* monoclinic Sn₂Y₆TeSe₃ in No. 12: r2SCAN+rVV10 Y 4d electron count per atom (filled states) 2.1, normalized first moment of the occupied Y 4d projected density of states about E_F -3.12 eV, Sn 5s electron count per atom (filled states) 1.3, normalized first moment of the occupied Sn 5s projected density of states about E_F -7.47 eV, Sn 5p electron count per atom (filled states) 3.2, normalized first moment of the occupied Sn 5p projected density of states about E_F -1.81 eV
* monoclinic InCe₂K₂S₆ in No. 12: r2SCAN+rVV10 K 3p electron count per atom (filled states) 6.0, normalized first moment of the occupied K 3p projected density of states about E_F -13.79 eV, Ce 5d electron count per atom (filled states) 1.9, Ce 4f electron count per atom (filled states) 1.1, normalized first moment of the occupied Ce 4f projected density of states about E_F -0.91 eV, In 5s electron count per atom (filled states) 0.9
* triclinic C₁₀H₉Cl₂NO₃ in No. 2: r2SCAN+rVV10 C 2p electron count per atom (filled states) 2.7, occupied C 2p band center relative to the valence band maximum -4.99 eV, H 1s electron count per atom (filled states) 0.7, occupied H 1s band center relative to the valence band maximum -5.55 eV, O 2p electron count per atom (filled states) 4.3, occupied O 2p band center relative to the valence band maximum -3.99 eV
* monoclinic MnN₂F₂ in No. 12: r2SCAN+rVV10 Mn 3d electron count per atom (filled states) 5.2, occupied Mn 3d band center relative to the valence band maximum -1.72 eV, N 2p electron count per atom (filled states) 3.0, occupied N 2p band center relative to the valence band maximum -6.68 eV, F 2p electron count per atom (filled states) 5.7, occupied F 2p band center relative to the valence band maximum -5.24 eV
* tetragonal GaPd₂Mg₂Sc₅ in No. 127: r²SCAN Ga 4p electron count per atom (filled states) 2.8, normalized first moment of the occupied Ga 4p projected density of states about E_F -2.03 eV
* orthorhombic Zn₅MgY in No. 62: r²SCAN Y 4d electron count per atom (filled states) 3.0, normalized first moment of the occupied Y 4d projected density of states about E_F -2.17 eV, Zn 3d electron count per atom (filled states) 10, normalized first moment of the occupied Zn 3d projected density of states about E_F -7.73 eV
* monoclinic Ta₂Ba₃S₈ in No. 10: r2SCAN+rVV10 Ba 5p electron count per atom (filled states) 6.0, occupied Ba 5p band center relative to the valence band maximum -12.50 eV, Ta 5d electron count per atom (filled states) 3.6, S 3p electron count per atom (filled states) 4.9, occupied S 3p band center relative to the valence band maximum -2.35 eV
* tetragonal GaMg in No. 123: r²SCAN Ga 4s electron count per atom (filled states) 1.5, normalized first moment of the occupied Ga 4s projected density of states about E_F -6.04 eV, Ga 4p electron count per atom (filled states) 2.8, normalized first moment of the occupied Ga 4p projected density of states about E_F -3.10 eV
* monoclinic GaGeBr₅ in No. 9: r2SCAN+rVV10 Ga 4s electron count per atom (filled states) 1.0, occupied Ga 4s band center relative to the valence band maximum -7.69 eV, Ga 4p electron count per atom (filled states) 1.6, Ge 4s electron count per atom (filled states) 1.9, occupied Ge 4s band center relative to the valence band maximum -6.00 eV, Ge 4p electron count per atom (filled states) 1.7
* orthorhombic Rb₃IO₅ in No. 63: r²SCAN Rb 4p electron count per atom (filled states) 6.0, occupied Rb 4p band center relative to the valence band maximum -9.27 eV, I 5p electron count per atom (filled states) 1.5, occupied I 5p band center relative to the valence band maximum -5.42 eV, O 2p electron count per atom (filled states) 5.1, occupied O 2p band center relative to the valence band maximum -1.96 eV
* tetragonal ErW(CN)₈·4H₂O in No. 129: r2SCAN+rVV10 O 2p electron count per atom (filled states) 5.0, occupied O 2p band center relative to the valence band maximum -4.17 eV, N 2p electron count per atom (filled states) 3.6, occupied N 2p band center relative to the valence band maximum -2.94 eV, H 1s electron count per atom (filled states) 0.4, occupied H 1s band center relative to the valence band maximum -7.29 eV
* Sc3S4 in Cmmm: r²SCAN Sc 3d electron count per atom (filled states) 1.7, S 3p electron count per atom (filled states) 4.8, normalized first moment of the occupied S 3p projected density of states about E_F -4.33 eV
* cubic Sn₂Ti₆C in No. 225: r²SCAN C 2p electron count per atom (filled states) 3.4, normalized first moment of the occupied C 2p projected density of states about E_F -3.65 eV
* orthorhombic ordered LaGe₀.₅Si₀.₅ in No. 38: r²SCAN Ge 4p electron count per atom (filled states) 2.8, normalized first moment of the occupied Ge 4p projected density of states about E_F -2.65 eV, Si 3p electron count per atom (filled states) 2.7, normalized first moment of the occupied Si 3p projected density of states about E_F -2.54 eV
* Li3Rh3GeO8 in R-3m: r²SCAN Rh 4d electron count per atom (filled states) 7.3, occupied Rh 4d band center relative to the valence band maximum -2.33 eV, Ge 4s electron count per atom (filled states) 0.7, occupied Ge 4s band center relative to the valence band maximum -8.16 eV, Ge 4p electron count per atom (filled states) 0.9, occupied Ge 4p band center relative to the valence band maximum -6.20 eV
* tetragonal ZnTiZr₂N in No. 123: r²SCAN Zr 4d electron count per atom (filled states) 3.1, normalized first moment of the occupied Zr 4d projected density of states about E_F -2.12 eV, Ti 3d electron count per atom (filled states) 2.8, normalized first moment of the occupied Ti 3d projected density of states about E_F -1.85 eV, Zn 3d electron count per atom (filled states) 9.9, normalized first moment of the occupied Zn 3d projected density of states about E_F -7.04 eV
* KSrCuBr5 in C2/c: r2SCAN+U+rVV10 K 3p electron count per atom (filled states) 6.0, occupied K 3p band center relative to the valence band maximum -11.94 eV, Cu 3d electron count per atom (filled states) 9.4, occupied Cu 3d band center relative to the valence band maximum -3.21 eV, Br 4p electron count per atom (filled states) 5.7, occupied Br 4p band center relative to the valence band maximum -1.11 eV
* monoclinic VZrO₄ in No. 13: r2SCAN+U Zr 4d electron count per atom (filled states) 1.7, occupied Zr 4d band center relative to the valence band maximum -4.83 eV, V 3d electron count per atom (filled states) 2.9, occupied V 3d band center relative to the valence band maximum -3.65 eV, O 2p electron count per atom (filled states) 4.9, occupied O 2p band center relative to the valence band maximum -3.95 eV
* orthorhombic Rh₃ZrMg₃ in No. 65: r²SCAN Zr 4d electron count per atom (filled states) 3.0, normalized first moment of the occupied Zr 4d projected density of states about E_F -2.82 eV, Rh 4d electron count per atom (filled states) 8.7, normalized first moment of the occupied Rh 4d projected density of states about E_F -2.52 eV
* CaLaPt2In4 in Amm2: r²SCAN In 5s electron count per atom (filled states) 1.2, normalized first moment of the occupied In 5s projected density of states about E_F -5.92 eV, In 5p electron count per atom (filled states) 2.2, normalized first moment of the occupied In 5p projected density of states about E_F -2.95 eV
* rhombohedral Pd₃NiSe₆ in No. 146: r²SCAN Ni 3d electron count per atom (filled states) 8.7, normalized first moment of the occupied Ni 3d projected density of states about E_F -2.34 eV, Pd 4d electron count per atom (filled states) 8.8, normalized first moment of the occupied Pd 4d projected density of states about E_F -3.67 eV, Se 4p electron count per atom (filled states) 4.3, normalized first moment of the occupied Se 4p projected density of states about E_F -3.65 eV
* tetragonal Pt₃SrAs in No. 107: r²SCAN Pt 5d electron count per atom (filled states) 9.0, normalized first moment of the occupied Pt 5d projected density of states about E_F -3.41 eV, As 4s electron count per atom (filled states) 1.6, normalized first moment of the occupied As 4s projected density of states about E_F -12.48 eV, As 4p electron count per atom (filled states) 3.6, normalized first moment of the occupied As 4p projected density of states about E_F -5.15 eV
* La2O2(SO4) in I-42m: r²SCAN O 2p electron count per atom (filled states) 4.8, occupied O 2p band center relative to the valence band maximum -2.05 eV
* KBaLaF6 in P-6: r²SCAN K 3p electron count per atom (filled states) 6.0, occupied K 3p band center relative to the valence band maximum -9.37 eV, Ba 5p electron count per atom (filled states) 5.9, occupied Ba 5p band center relative to the valence band maximum -8.14 eV, La 5d electron count per atom (filled states) 0.9, occupied La 5d band center relative to the valence band maximum -1.71 eV
* orthorhombic CrNi₂S₄ in No. 74: r²SCAN Ni 3d electron count per atom (filled states) 8.5, normalized first moment of the occupied Ni 3d projected density of states about E_F -2.55 eV, Cr 3d electron count per atom (filled states) 4.8, normalized first moment of the occupied Cr 3d projected density of states about E_F -2.54 eV, S 3p electron count per atom (filled states) 4.6, normalized first moment of the occupied S 3p projected density of states about E_F -3.89 eV
* orthorhombic ZrSc₃Sb₄ in No. 65: r2SCAN+rVV10 Sb 5p electron count per atom (filled states) 3.9, normalized first moment of the occupied Sb 5p projected density of states about E_F -3.03 eV
* triclinic ordered Mg₀.₅Zn₀.₅Ga₂ in No. 2: r²SCAN Zn 3d electron count per atom (filled states) 9.9, normalized first moment of the occupied Zn 3d projected density of states about E_F -7.92 eV, Ga 4s electron count per atom (filled states) 1.2, normalized first moment of the occupied Ga 4s projected density of states about E_F -6.39 eV, Ga 4p electron count per atom (filled states) 2.4, normalized first moment of the occupied Ga 4p projected density of states about E_F -3.70 eV
* tetragonal Sn₂Mn₂Ba in No. 139: r²SCAN Ba 5p electron count per atom (filled states) 6.0, normalized first moment of the occupied Ba 5p projected density of states about E_F -13.87 eV, Mn 3d electron count per atom (filled states) 5.5, normalized first moment of the occupied Mn 3d projected density of states about E_F -3.58 eV, Sn 5s electron count per atom (filled states) 1.6, normalized first moment of the occupied Sn 5s projected density of states about E_F -7.65 eV
* orthorhombic AlPd₂Ba₅O₁₁ in No. 62: r²SCAN O 2p electron count per atom (filled states) 5.2, normalized first moment of the occupied O 2p projected density of states about E_F -2.08 eV
* CuNiSe2 in P-1: r²SCAN Cu 3d electron count per atom (filled states) 9.7, normalized first moment of the occupied Cu 3d projected density of states about E_F -2.86 eV, Ni 3d electron count per atom (filled states) 8.8, normalized first moment of the occupied Ni 3d projected density of states about E_F -1.99 eV, Se 4p electron count per atom (filled states) 4.6, normalized first moment of the occupied Se 4p projected density of states about E_F -4.19 eV
* monoclinic Ir₂Sc₃Si₄ in No. 12: r²SCAN Sc 3d electron count per atom (filled states) 1.9, normalized first moment of the occupied Sc 3d projected density of states about E_F -2.43 eV, Ir 5d electron count per atom (filled states) 8.1, normalized first moment of the occupied Ir 5d projected density of states about E_F -3.86 eV, Si 3p electron count per atom (filled states) 3.0, normalized first moment of the occupied Si 3p projected density of states about E_F -4.07 eV
* monoclinic In₈Au₃Ba₃ in No. 12: r²SCAN Ba 5p electron count per atom (filled states) 5.9, normalized first moment of the occupied Ba 5p projected density of states about E_F -13.85 eV, Au 5d electron count per atom (filled states) 9.6, normalized first moment of the occupied Au 5d projected density of states about E_F -4.66 eV, In 5s electron count per atom (filled states) 1.3, normalized first moment of the occupied In 5s projected density of states about E_F -5.34 eV